Simulation summary

| crystal | space group | theory | computed bandgap [eV] |
|---|---|---|---|
| CoAg3 | Cmmm | PBEsol | 0.0 |